Relaxed structures from a DFT study of interstitial N at the threading mixed (a+c) dislocation in GaN (P63mc)

They can include metastable forms and reference structures, such as a clean host or a free molecule. Learned potentials proposed many of the starting structures, and made any amorphous part.

The defect in the dipole's cell (Ga336N337, charge +2, net moment 1 μB), relaxed in r2SCAN:
673
Lattice="19.2073 -19.3712 2.4399 18.9034 19.3712 -3.2153 0 0 10.3674" pbc="T T T"
N 21.726 9.228 -1.778
N 17.005 11.963 -1.814
N 23.357 12.009 -1.795
N 20.2 11.983 -1.738
N 15.549 14.795 -1.728
N 18.767 14.756 -1.624
N 21.943 14.77 -1.623
Ga 28.034 7.496 -1.541
Ga 13.725 10.086 -1.474
Ga 26.457 10.193 -1.391
N 20.63 17.538 -1.414
N 17.451 17.554 -1.414
Ga 15.312 7.252 -1.346
Ga 26.599 4.762 -1.174
Ga 24.908 7.457 -1.226
Ga 16.927 10.087 -1.232
Ga 23.31 10.177 -1.186
Ga 15.41 12.9 -1.228
Ga 24.953 12.935 -1.19
Ga 18.555 7.339 -1.128
Ga 21.752 7.407 -1.094
Ga 20.133 10.134 -1.134
Ga 18.614 12.887 -1.09
Ga 21.798 12.916 -1.078
Ga 23.476 4.693 -0.968
Ga 17.206 15.676 -0.951
Ga 20.317 4.622 -0.923
Ga 20.388 15.673 -0.915
Ga 25.378 2.008 -0.752
Ga 28.566 2.131 -0.834
Ga 22.257 1.898 -0.659
Ga 19.083 18.444 -0.695
Ga 35.317 0.935 -0.635
Ga 32.184 1.188 -0.63
Ga 19.118 1.829 -0.635
Ga 24.135 -0.84 -0.364
N 32.576 4.788 -0.434
N 7.074 4.648 -0.258
Ga 12.846 0.535 -0.126
Ga 34.155 3.745 -0.14
N 10.354 4.57 -0.084
Ga 26.118 -3.574 0.045
Ga 9.877 0.844 0.039
Ga 6.725 0.919 0.05
N 8.866 7.401 -0.021
Ga 3.558 0.923 0.062
N 29.533 4.856 0.215
N 10.546 10.197 0.173
Ga 16.802 -3.796 0.309
Ga 5.436 3.7 0.278
N 12.127 7.3 0.268
Ga 8.649 3.664 0.352
N 13.735 4.382 0.436
N 27.975 7.51 0.397
Ga 28.048 -6.31 0.457
N 31.52 -4.489 0.495
Ga 7.21 6.472 0.483
N 13.764 10.108 0.493
Ga 11.927 3.563 0.58
Ga 31.178 4.183 0.633
N 15.343 7.245 0.624
N 26.411 10.21 0.552
N 12.22 -4.756 0.717
Ga 10.428 6.401 0.681
N 24.887 7.446 0.718
N 16.941 10.094 0.73
N 15.425 12.922 0.734
Ga 15.416 -6.58 0.822
N 26.578 4.732 0.767
Ga 29.602 6.67 0.843
N 18.57 7.321 0.832
N 20.127 10.137 0.821
N 23.285 10.185 0.763
N 24.907 12.965 0.758
Ga 31.387 -6.473 0.923
N 30.273 -3.953 0.949
N 17.122 4.489 0.929
N 21.752 7.393 0.858
Ga 12.104 9.169 0.935
N 18.602 12.909 0.868
N 21.768 12.938 0.875
N 33.472 -1.699 1.009
N 20.345 4.588 1.035
N 23.489 4.663 0.979
Ga 28.025 9.316 1.034
N 17.176 15.708 1.008
N 20.347 15.707 1.04
N 30.331 -0.874 1.134
N 28.676 2.058 1.11
Ga 13.683 6.262 1.057
N 7.564 -7.363 1.221
Ga 13.862 -4.046 1.179
N 25.435 1.961 1.199
Ga 15.317 9.12 1.239
Ga 13.784 11.953 1.183
Ga 12.295 -6.566 1.32
N 9.236 -4.65 1.257
N 35.325 1.002 1.328
N 32.175 1.273 1.308
N 16.001 1.635 1.346
N 19.152 1.782 1.323
N 22.301 1.859 1.296
Ga 26.496 6.578 1.278
Ga 24.886 9.278 1.324
N 19.037 18.486 1.259
Ga 33.245 -3.579 1.386
N 27.188 -0.663 1.406
Ga 28.169 3.892 1.352
Ga 16.965 6.376 1.42
Ga 18.537 9.183 1.426
Ga 16.99 11.944 1.405
Ga 23.359 12.008 1.44
Ga 10.707 -9.214 1.475
N 6.172 -4.59 1.494
Ga 20.191 6.454 1.546
Ga 23.36 6.516 1.498
Ga 21.729 9.239 1.455
Ga 20.189 11.975 1.49
Ga 15.545 14.744 1.5
N 11.2 -1.975 1.559
N 21.063 -0.952 1.645
N 24.195 -0.881 1.588
Ga 15.577 3.507 1.578
Ga 25.093 3.807 1.639
Ga 18.75 14.733 1.602
Ga 21.928 14.754 1.608
N 8.058 -1.836 1.684
N 14.758 -1.373 1.695
N 17.896 -1.057 1.713
Ga 18.794 3.651 1.736
Ga 21.972 3.722 1.746
Ga 9.179 -6.485 1.766
Ga 10.842 -3.814 1.842
N 4.895 -1.82 1.767
Ga 35.131 -0.885 1.756
Ga 32.038 -0.656 1.819
N 12.829 0.571 1.804
N 34.115 3.816 1.797
Ga 17.437 17.517 1.811
Ga 20.608 17.514 1.814
N 23.073 -3.688 1.95
Ga 27.082 1.197 1.913
N 19.898 -3.745 2.016
N 26.335 -3.588 2.013
N 3.583 0.949 2.017
N 6.75 0.949 2.004
N 9.893 0.89 1.991
Ga 23.927 0.994 2.002
N 23.06 -14.717 2.136
Ga 7.778 -3.695 2.131
Ga 28.846 -1.245 2.073
Ga 17.655 0.83 2.095
Ga 20.781 0.923 2.059
Ga 30.451 1.835 2.071
Ga 33.819 1.958 2.122
N 19.882 -14.727 2.19
N 21.652 -6.476 2.194
N 24.862 -6.416 2.197
N 16.79 -3.882 2.247
Ga 14.65 0.574 2.245
N 5.462 3.727 2.236
N 21.631 -11.973 2.277
N 24.835 -11.949 2.278
N 23.291 -9.202 2.28
N 30.014 -3.884 2.272
Ga 4.646 -3.679 2.261
Ga 25.824 -1.727 2.324
N 8.68 3.704 2.315
N 16.754 -14.683 2.362
N 18.47 -11.978 2.42
N 20.106 -9.245 2.358
N 26.519 -9.157 2.37
N 18.496 -6.537 2.366
N 28.127 -6.309 2.436
Ga 19.543 -1.88 2.429
Ga 22.69 -1.819 2.366
Ga 12.874 -1.393 2.401
Ga 9.705 -0.997 2.387
N 7.235 6.495 2.443
Ga 19.594 -18.461 2.532
Ga 16.387 -2.038 2.525
Ga 3.348 -0.918 2.501
Ga 6.521 -0.921 2.458
N 11.959 3.596 2.538
N 31.031 3.768 2.451
N 16.953 -9.256 2.604
N 10.464 6.425 2.647
Ga 21.467 -15.684 2.73
N 15.344 -11.933 2.72
Ga 21.522 -4.61 2.689
Ga 24.74 -4.538 2.686
Ga 11.56 1.697 2.724
Ga 2.034 1.847 2.741
Ga 8.38 1.82 2.738
Ga 5.205 1.856 2.724
Ga 18.324 -15.691 2.828
N 15.361 -6.559 2.76
Ga 32.682 4.676 2.821
N 29.549 6.577 2.777
Ga 20.064 -12.92 2.938
Ga 23.226 -12.898 2.866
Ga 21.714 -10.142 2.944
Ga 24.895 -10.103 2.939
Ga 20.112 -7.405 2.949
Ga 23.273 -7.344 2.859
Ga 26.489 -7.277 2.945
N 31.447 -6.42 2.879
Ga 18.408 -4.68 2.851
Ga 28.154 -4.39 2.939
N 12.138 9.171 2.907
N 13.804 -9.231 2.989
N 13.747 -3.779 2.999
Ga 7.094 4.617 2.963
N 13.741 6.277 3.035
N 27.981 9.276 2.973
Ga 18.565 -10.166 3.107
Ga 28.097 -10.115 3.091
Ga 10.356 4.522 3.128
N 13.8 11.988 3.149
Ga 16.939 -12.9 3.154
N 12.215 -11.877 3.164
Ga 16.989 -7.437 3.224
N 26.452 6.52 3.221
Ga 8.853 7.374 3.195
N 15.346 9.128 3.208
Ga 29.735 -7.306 3.253
N 12.233 -6.517 3.259
Ga 15.336 -4.72 3.321
N 33.208 -3.594 3.326
N 28.09 3.768 3.295
N 24.864 9.256 3.269
Ga 15.43 -10.133 3.424
N 10.651 -9.189 3.416
N 16.993 6.361 3.384
N 23.336 6.481 3.446
N 18.552 9.18 3.386
N 21.726 9.227 3.406
Ga 10.515 10.162 3.392
N 17.007 11.959 3.369
N 20.201 11.982 3.445
N 23.357 12.009 3.389
Ga 31.521 -4.561 3.548
N 15.535 3.51 3.523
Ga 29.652 4.804 3.458
N 20.188 6.43 3.501
Ga 12.087 7.268 3.478
N 15.55 14.785 3.465
Ga 13.844 -12.777 3.553
N 25.043 3.746 3.581
Ga 28.035 7.492 3.641
N 18.766 14.755 3.562
N 21.943 14.769 3.561
Ga 13.858 -7.432 3.654
N 9.119 -6.449 3.709
N 35.094 -0.848 3.709
N 32.068 -0.66 3.746
N 18.763 3.619 3.694
N 21.933 3.677 3.698
Ga 13.761 4.396 3.668
Ga 13.724 10.09 3.709
Ga 12.282 -10.08 3.841
N 10.749 -3.734 3.776
Ga 15.313 7.252 3.837
Ga 26.457 10.192 3.793
N 17.45 17.549 3.77
N 20.629 17.537 3.771
N 28.727 -1.568 3.862
N 27.019 1.111 3.86
N 30.267 1.292 3.91
Ga 12.367 -4.714 3.963
N 17.612 0.787 4.044
N 20.734 0.871 4.012
N 23.874 0.939 3.957
Ga 26.602 4.755 4.01
Ga 24.909 7.454 3.957
Ga 16.928 10.085 3.951
Ga 20.133 10.133 4.05
Ga 23.31 10.177 3.998
Ga 15.409 12.891 3.955
Ga 24.954 12.935 3.994
Ga 10.725 -7.394 4.11
N 7.712 -3.647 4.076
N 33.77 2.035 4.081
Ga 17.08 4.54 4.144
Ga 18.556 7.338 4.055
Ga 21.753 7.406 4.09
Ga 18.614 12.885 4.094
Ga 21.798 12.915 4.106
N 4.592 -3.64 4.211
Ga 33.473 -1.797 4.239
N 14.613 0.543 4.177
Ga 23.478 4.691 4.215
Ga 17.198 15.671 4.233
N 22.643 -1.875 4.318
N 25.765 -1.797 4.274
N 12.824 -1.328 4.337
N 9.647 -0.946 4.346
Ga 28.591 2.093 4.347
Ga 20.319 4.621 4.261
Ga 20.386 15.672 4.269
N 19.497 -1.938 4.383
N 6.462 -0.875 4.413
Ga 30.272 -0.745 4.427
Ga 25.391 1.999 4.431
N 19.612 -18.427 4.488
Ga 7.589 -7.361 4.463
Ga 9.266 -4.676 4.502
N 16.389 -2.117 4.474
N 3.294 -0.876 4.455
Ga 32.138 1.157 4.55
Ga 19.122 1.828 4.549
Ga 22.265 1.895 4.523
Ga 19.08 18.44 4.49
N 21.485 -4.65 4.643
N 24.734 -4.577 4.646
Ga 27.251 -0.677 4.641
Ga 35.312 0.937 4.55
Ga 15.979 1.709 4.57
N 21.483 -15.659 4.684
Ga 6.167 -4.606 4.731
N 11.499 1.781 4.682
N 1.977 1.886 4.696
N 5.158 1.896 4.679
N 8.34 1.869 4.695
N 32.589 4.809 4.743
N 18.325 -15.657 4.779
N 23.238 -12.881 4.821
N 23.268 -7.358 4.817
N 18.338 -4.739 4.796
Ga 11.149 -2.067 4.793
Ga 24.169 -0.843 4.821
N 20.057 -12.903 4.888
N 21.705 -10.139 4.896
N 24.909 -10.098 4.897
N 20.075 -7.423 4.897
N 26.517 -7.293 4.909
Ga 8.028 -1.872 4.911
Ga 14.733 -1.288 4.932
Ga 17.875 -0.994 4.935
Ga 21.035 -0.913 4.872
N 7.075 4.643 4.926
N 28.195 -4.398 4.962
Ga 4.87 -1.843 4.996
Ga 34.151 3.743 5.038
N 16.903 -12.883 5.098
N 18.531 -10.167 5.053
N 28.129 -10.109 5.058
Ga 12.848 0.534 5.058
N 10.356 4.566 5.1
Ga 18.075 -17.522 5.242
N 16.922 -7.47 5.167
N 29.783 -7.312 5.223
Ga 19.884 -3.705 5.244
Ga 23.051 -3.655 5.161
Ga 26.32 -3.572 5.192
Ga 9.879 0.843 5.223
Ga 3.558 0.923 5.245
Ga 6.726 0.918 5.234
N 8.866 7.389 5.162
N 15.221 -4.81 5.259
Ga 19.943 -14.759 5.423
Ga 23.1 -14.745 5.364
N 15.369 -10.163 5.365
Ga 21.653 -6.451 5.425
Ga 24.851 -6.4 5.424
N 29.52 4.865 5.395
N 10.548 10.176 5.365
N 13.757 -12.859 5.491
Ga 21.665 -11.984 5.508
Ga 24.845 -11.965 5.5
Ga 23.297 -9.197 5.506
N 31.497 -4.5 5.536
Ga 16.812 -3.797 5.491
Ga 5.436 3.698 5.462
Ga 8.649 3.661 5.536
N 12.129 7.292 5.453
Ga 16.843 -14.729 5.606
Ga 20.134 -9.235 5.594
Ga 26.502 -9.171 5.582
N 13.785 -7.47 5.594
Ga 18.518 -6.507 5.606
Ga 28.115 -6.361 5.597
N 13.739 4.378 5.622
N 27.971 7.514 5.58
Ga 18.526 -11.993 5.658
Ga 7.208 6.466 5.666
N 13.763 10.1 5.677
N 26.41 10.211 5.736
N 12.219 -10.121 5.78
Ga 17 -9.265 5.845
Ga 11.929 3.56 5.763
Ga 31.181 4.236 5.795
N 15.344 7.243 5.807
N 12.222 -4.755 5.9
Ga 10.429 6.395 5.864
N 24.886 7.445 5.902
N 16.94 10.095 5.915
N 23.285 10.185 5.947
N 15.42 12.92 5.918
N 24.905 12.965 5.942
Ga 15.406 -11.974 5.961
N 10.662 -7.416 6.049
Ga 15.419 -6.58 6.005
Ga 29.904 -3.568 6.049
N 26.577 4.728 5.952
Ga 29.596 6.678 6.026
N 18.57 7.321 6.016
N 21.753 7.392 6.042
N 20.126 10.138 6.005
Ga 31.381 -6.418 6.066
N 17.122 4.488 6.113
Ga 12.105 9.16 6.12
N 18.599 12.909 6.051
N 21.766 12.939 6.058
Ga 13.862 -9.255 6.233
N 33.477 -1.741 6.199
N 30.351 -1.524 6.232
N 20.346 4.587 6.219
N 23.491 4.66 6.164
Ga 13.684 6.26 6.241
Ga 28.023 9.319 6.218
N 17.158 15.706 6.191
N 20.34 15.707 6.224
N 28.692 2.045 6.302
Ga 12.284 -11.909 6.408
N 7.565 -7.364 6.405
N 9.237 -4.65 6.441
Ga 13.866 -4.046 6.361
N 25.44 1.952 6.385
Ga 15.318 9.118 6.422
Ga 13.781 11.946 6.353
N 19.027 18.484 6.444
Ga 12.296 -6.566 6.503
Ga 33.186 -3.634 6.523
N 35.311 0.982 6.51
N 32.092 1.157 6.495
N 16.001 1.635 6.53
N 19.153 1.783 6.506
N 22.305 1.857 6.479
Ga 28.17 3.889 6.525
Ga 26.495 6.577 6.461
Ga 24.885 9.278 6.507
N 27.245 -0.688 6.602
Ga 16.966 6.376 6.604
Ga 18.536 9.183 6.61
Ga 21.728 9.239 6.638
Ga 16.987 11.946 6.589
Ga 23.358 12.009 6.624
Ga 10.707 -9.214 6.659
N 6.173 -4.591 6.677
N 11.201 -1.975 6.743
Ga 20.191 6.454 6.729
Ga 23.361 6.514 6.681
Ga 20.187 11.976 6.673
Ga 15.516 14.749 6.67
N 21.066 -0.952 6.828
N 24.205 -0.886 6.775
Ga 15.575 3.508 6.76
Ga 25.095 3.802 6.82
Ga 18.739 14.734 6.784
Ga 21.923 14.755 6.791
Ga 9.179 -6.485 6.949
N 8.058 -1.836 6.868
N 14.758 -1.371 6.878
N 17.897 -1.056 6.896
Ga 35.12 -0.908 6.942
Ga 18.793 3.651 6.919
Ga 21.972 3.721 6.929
Ga 10.843 -3.814 7.025
N 4.895 -1.82 6.951
Ga 31.991 -0.766 6.985
N 12.829 0.572 6.987
N 34.095 3.781 6.972
Ga 17.423 17.516 6.994
Ga 20.602 17.514 6.997
N 23.062 -3.69 7.121
Ga 27.087 1.186 7.081
N 18.011 -17.476 7.198
N 19.896 -3.743 7.196
N 26.302 -3.632 7.157
N 3.581 0.949 7.201
N 6.749 0.949 7.188
N 9.893 0.89 7.175
Ga 20.781 0.923 7.242
Ga 23.928 0.992 7.186
N 23.058 -14.722 7.319
Ga 7.778 -3.695 7.314
Ga 28.842 -1.32 7.302
Ga 17.655 0.831 7.278
Ga 30.468 1.934 7.263
Ga 33.788 1.913 7.285
N 19.882 -14.727 7.374
N 21.649 -6.478 7.378
N 24.857 -6.434 7.387
N 16.79 -3.88 7.429
Ga 4.646 -3.679 7.445
Ga 14.65 0.575 7.429
N 5.461 3.726 7.42
N 21.629 -11.976 7.46
N 24.828 -11.965 7.459
N 20.105 -9.245 7.541
N 23.286 -9.211 7.462
N 26.499 -9.208 7.546
N 18.496 -6.535 7.549
Ga 22.686 -1.821 7.545
Ga 25.816 -1.748 7.485
N 8.679 3.704 7.498
N 16.756 -14.682 7.551
N 18.47 -11.977 7.604
N 28.089 -6.486 7.557
Ga 19.542 -1.88 7.611
Ga 12.875 -1.393 7.585
Ga 9.705 -0.996 7.571
Ga 6.521 -0.922 7.642
N 31.038 3.801 7.608
N 7.233 6.495 7.627
Ga 19.593 -18.46 7.716
Ga 16.387 -2.037 7.707
Ga 3.347 -0.919 7.685
N 11.959 3.597 7.722
N 16.954 -9.253 7.787
N 10.462 6.427 7.831
Ga 21.465 -15.686 7.914
N 15.349 -11.925 7.902
N 15.361 -6.557 7.944
Ga 21.509 -4.612 7.87
Ga 24.684 -4.554 7.858
Ga 11.56 1.697 7.908
Ga 2.03 1.845 7.925
Ga 8.379 1.821 7.922
Ga 5.204 1.856 7.907
Ga 18.324 -15.692 8.013
Ga 23.222 -12.906 8.05
Ga 23.261 -7.356 8.043
N 31.441 -6.435 8.049
Ga 18.405 -4.679 8.034
Ga 27.835 -4.653 8.002
N 29.741 -3.907 8.013
Ga 32.694 4.674 8.009
N 29.548 6.582 7.959
Ga 20.063 -12.922 8.122
Ga 21.709 -10.147 8.128
Ga 24.88 -10.128 8.124
Ga 20.108 -7.406 8.133
Ga 26.451 -7.359 8.139
Ga 7.094 4.617 8.147
N 12.129 9.183 8.093
N 13.804 -9.229 8.172
N 13.747 -3.777 8.181
N 13.737 6.281 8.219
N 27.981 9.278 8.157
Ga 16.939 -12.9 8.339
N 12.215 -11.875 8.349
Ga 18.563 -10.166 8.291
Ga 28.094 -10.131 8.275
Ga 10.356 4.524 8.312
N 13.802 11.985 8.325
Ga 16.989 -7.434 8.408
Ga 29.726 -7.324 8.436
N 12.233 -6.515 8.443
N 26.451 6.525 8.403
Ga 8.852 7.376 8.379
N 15.346 9.128 8.391
Ga 15.335 -4.718 8.505
N 33.13 -3.625 8.5
N 28.089 3.782 8.471
N 24.863 9.257 8.452
Ga 15.432 -10.128 8.608
N 10.65 -9.187 8.6
Ga 29.652 4.818 8.649
N 16.992 6.362 8.567
N 23.335 6.482 8.629
N 18.551 9.181 8.569
Ga 10.499 10.177 8.57
Ga 13.852 -12.762 8.737
N 15.532 3.512 8.705
N 20.186 6.431 8.685
Ga 12.083 7.273 8.662
Ga 13.858 -7.43 8.838
Ga 31.464 -4.613 8.757
N 25.042 3.749 8.763
N 9.118 -6.448 8.892
N 35.07 -0.858 8.896
N 32.024 -0.642 8.907
N 18.761 3.62 8.877
N 21.931 3.678 8.881
Ga 13.757 4.398 8.85
Ga 12.281 -10.077 9.025
N 10.748 -3.733 8.96
N 27.012 1.118 9.028
Ga 12.367 -4.713 9.146
N 23.866 0.942 9.14
N 30.27 1.382 9.076
N 28.733 -1.484 9.169
N 17.607 0.788 9.227
N 20.728 0.872 9.194
N 33.794 2.042 9.239
Ga 10.725 -7.392 9.294
N 7.71 -3.647 9.26
Ga 17.077 4.541 9.327
N 4.589 -3.639 9.395
N 25.728 -1.802 9.431
Ga 33.425 -1.792 9.417
N 14.61 0.545 9.361
N 22.617 -1.877 9.497
N 12.822 -1.327 9.52
N 9.646 -0.945 9.53
Ga 7.588 -7.359 9.647
N 19.484 -1.938 9.565
N 3.29 -0.877 9.639
N 6.46 -0.875 9.597
N 19.606 -18.43 9.672
Ga 9.265 -4.675 9.685
N 16.383 -2.117 9.657
Ga 30.263 -0.504 9.694
N 21.44 -4.658 9.823
N 24.605 -4.592 9.819
Ga 29.157 -3.264 9.801
Ga 15.976 1.711 9.753
N 21.48 -15.661 9.868
Ga 6.165 -4.605 9.914
N 27.716 -4.517 9.938
Ga 27.144 -0.624 9.868
N 11.497 1.783 9.866
N 1.978 1.887 9.879
N 5.157 1.897 9.862
N 8.339 1.871 9.878
N 18.319 -15.665 9.963
N 23.235 -12.884 10.005
N 23.246 -7.372 9.999
N 18.321 -4.742 9.98
Ga 11.148 -2.066 9.977
N 20.053 -12.908 10.072
N 21.698 -10.145 10.08
N 24.9 -10.106 10.084
N 20.064 -7.43 10.081
N 26.488 -7.312 10.108
Ga 8.027 -1.872 10.095
Ga 14.729 -1.288 10.116
Ga 17.867 -0.993 10.119
Ga 21.019 -0.91 10.057
N 18.525 -10.173 10.238
N 28.12 -10.107 10.241
Ga 4.868 -1.843 10.18
N 16.896 -12.895 10.283
Ga 18.066 -17.53 10.425
N 16.917 -7.473 10.351
N 29.743 -7.263 10.417
N 15.214 -4.811 10.443
Ga 19.859 -3.705 10.432
Ga 22.982 -3.656 10.358
Ga 23.097 -14.747 10.548
N 15.367 -10.166 10.549
Ga 19.938 -14.763 10.608
Ga 21.638 -6.456 10.609
Ga 24.819 -6.408 10.605
N 13.759 -12.863 10.676
Ga 21.66 -11.988 10.692
Ga 24.842 -11.968 10.687
Ga 23.289 -9.204 10.692
Ga 16.829 -14.746 10.784
Ga 18.52 -12.001 10.842
Ga 20.128 -9.241 10.778
Ga 26.491 -9.174 10.775
N 13.783 -7.471 10.777
Ga 18.511 -6.509 10.791
N 12.219 -10.121 10.963
Ga 16.997 -9.268 11.03
Ga 15.407 -11.976 11.148
N 10.661 -7.416 11.232
Ga 13.861 -9.256 11.417
Ga 12.286 -11.907 11.591
N 18.013 -17.479 12.38
